BaSrTe2 (R-3m, No. 166) | r²SCAN+rVV10 | bulk modulus: 34 GPa
Mg2CoNi3 (P63/mmc) | DFT-r2SCAN | net magnetization: 0.4 μ_B/atom
K8Na2In2OS7 (P1, No. 1) | r²SCAN+rVV10 | bulk modulus: 24 GPa
CaMg7Si8As16 (P1, No. 1) | DFT-r2SCAN | formation energy per atom: -0.4 eV per atom